First-principles data

With DFT (PBEsol), we obtain for chlorine replacing oxygen (4-fold site) in As2 Ni2 O8 Sr1 (space group R-3, rhombohedral) (1/32 substitution) a net magnetic moment of the simulation cell (spin only) of 15 Bohr magnetons and a maximum local spin moment of 1.565 Bohr magnetons.
Calculations on the neutral fluorine interstitial in Ge1 O8 Si1 Sn2 (space group Imm2, orthorhombic) (simulation box of 36 atoms) with PBEsol+D3(BJ) yield a net magnetic moment of the simulation cell (spin only) of 1 Bohr magnetons and a maximum local spin moment of 0.530 Bohr magnetons.
Calculations on phosphorus replacing oxygen (site 3 of 3) in O2 Si1 (space group Ama2, orthorhombic) (1/24 substitution) with r2SCAN+D3(BJ) yield a net magnetic moment of the simulation cell (spin only) of 1 Bohr magnetons and a maximum local spin moment of 0.356 Bohr magnetons.
Calculations on gold replacing tin in 4H-SnS2 (1/18 substitution) with DFT (r2SCAN) yield a net magnetic moment of the simulation cell (spin only) of 1 Bohr magnetons and a maximum local spin moment of 0.256 Bohr magnetons.
Calculations on a neutral scandium monovacancy in Cr2 O6 Sc1 V1 (space group R3, rhombohedral) (simulation box of 40 atoms) with DFT (r2SCAN) yield a net magnetic moment of the simulation cell (spin only) of 19 Bohr magnetons and a maximum local spin moment of 2.558 Bohr magnetons.
Calculations on a neutral oxygen monovacancy (site 2 of 5) in O5 Ta1 V1 (space group Pmc21, orthorhombic) (simulation box of 28 atoms) with DFT (r2SCAN) yield a net magnetic moment of the simulation cell (spin only) of 2 Bohr magnetons and a maximum local spin moment of 0.369 Bohr magnetons.
With r2SCAN+rVV10, we obtain for neutral mercury on the tellurium site (site 3 of 3) in Hg7 S1 Te6 (space group I-4m2, tetragonal) (simulation box of 28 atoms) (remark: doubtful: the moment doesn't fit the electron count, so bands are partly filled on this k-mesh) a net magnetic moment of the simulation cell (spin only) of 0.816 Bohr magnetons and a maximum local spin moment of 0.053 Bohr magnetons.
Calculations on arsenic replacing tellurium in Br3 Nb1 Te1 (space group P2/c, monoclinic) (1/8 substitution) with r2SCAN+D3(BJ) yield a net magnetic moment of the simulation cell (spin only) of 1 Bohr magnetons and a maximum local spin moment of 0.361 Bohr magnetons.
Calculations on a neutral N vacancy in LaHfNO2 (space group I212121) (30-atom cell) with r2SCAN+D3(BJ) yield a net magnetic moment of the simulation cell (spin only) of 1 Bohr magnetons and a maximum local spin moment of 0.096 Bohr magnetons.
With DFT (r2SCAN), we obtain for a neutral potassium monovacancy in At1 K1 (space group Fm-3m, cubic) (simulation box of 32 atoms) a net magnetic moment of the simulation cell (spin only) of 0.911 Bohr magnetons and a maximum local spin moment of 0.092 Bohr magnetons.
With DFT (r2SCAN), we obtain for vanadium replacing bismuth in eulytite (Bi4Si3O12) (1/8 substitution) a net magnetic moment of the simulation cell (spin only) of 2 Bohr magnetons and a maximum local spin moment of 1.615 Bohr magnetons.
With PBEsol+D3(BJ), we obtain for bismuth replacing silicon in O4 Si1 Sn1 (space group Cmmm, orthorhombic) (1/4 substitution) (remark: doubtful) a net magnetic moment of the simulation cell (spin only) of 0.246 Bohr magnetons and a maximum local spin moment of 0.030 Bohr magnetons.
Calculations on Si substituting for In (site 5 of 5) in In5Ga3Se8 (space group P3m1) (1 in 15) with r2SCAN+D3(BJ) (remark: doubtful) yield a net magnetic moment of the simulation cell (spin only) of 0.251 Bohr magnetons and a maximum local spin moment of 0.040 Bohr magnetons.
With DFT (PBEsol), we obtain for niobium replacing platinum in Cu3Au-type VPt3 (1/24 substitution) (remark: doubtful) a net magnetic moment of the simulation cell (spin only) of 10.11 Bohr magnetons.
Calculations on C substituting for N (site 2 of 4) in In2AlN3 (space group R3) (1 in 24) with TASK yield a net magnetic moment of the simulation cell (spin only) of 1 Bohr magnetons and a maximum local spin moment of 0.280 Bohr magnetons.
Calculations on nitrogen replacing oxygen (2-fold site) in O4 Sb1 Ta1 (space group Pnna, orthorhombic) (dopant: N, 3.12%) with DFT (r2SCAN) yield a net magnetic moment of the simulation cell (spin only) of 1 Bohr magnetons and a maximum local spin moment of 0.685 Bohr magnetons.
With PBEsol+SOC, we obtain for gadolinium replacing niobium (site 2 of 2) in Bi1 Nb1 O4 (space group P-1, triclinic) (1/4 substitution) a net magnetic moment of the simulation cell (spin only) of 6.954 Bohr magnetons, a maximum local spin moment of 6.733 Bohr magnetons and a largest single-atom μ_orb (magnitude) of 0.014 Bohr magnetons.
With DFT (PBEsol), we obtain for a neutral Ac interstitial in AcIrCoO6 (space group P312) (27-atom cell) a net magnetic moment of the simulation cell (spin only) of 0.002 Bohr magnetons and a maximum local spin moment of 0.002 Bohr magnetons.
Calculations on a neutral oxygen monovacancy (site 2 of 4) in Nb2 O8 Ti1 Zn1 (space group P2, monoclinic) (simulation box of 24 atoms) with DFT (PBEsol) yield a net magnetic moment of the simulation cell (spin only) of 2 Bohr magnetons and a maximum local spin moment of 0.319 Bohr magnetons.
Calculations on antimony replacing sulfur (site 2 of 3) in Ga8 S3 Te5 (space group P3m1, trigonal) (1/9 substitution) with PBE0 (remark: doubtful) yield a net magnetic moment of the simulation cell (spin only) of 1 Bohr magnetons.
With DFT (PBEsol), we obtain for Fe substituting for Co (13-fold site) in Ti3Co2 (space group P4/mmm) (1 in 16) (remark: doubtful) a net magnetic moment of the simulation cell (spin only) of 8.478 Bohr magnetons.
Calculations on a neutral strontium monovacancy in B3 Li1 N6 Sr4 (space group Im-3m, cubic) (simulation box of 28 atoms) with DFT (PBEsol) (remark: doubtful: the moment doesn't fit the electron count, so bands are partly filled on this k-mesh) yield a net magnetic moment of the simulation cell (spin only) of 1.333 Bohr magnetons and a maximum local spin moment of 0.068 Bohr magnetons.
With WC, we obtain for nitrogen replacing oxygen (site 1 of 4) in K2 O6 Si2 Zn1 (space group C2221, orthorhombic) (1/24 substitution) a net magnetic moment of the simulation cell (spin only) of 1 Bohr magnetons and a maximum local spin moment of 0.706 Bohr magnetons.
Calculations on rhodium replacing niobium in Cu3 Nb2 O8 (space group P-1, triclinic) (1/4 substitution) with DFT (r2SCAN) (remark: not the ground state; doubtful: two programs disagree under PBEsol) yield a net magnetic moment of the simulation cell (spin only) of 4 Bohr magnetons.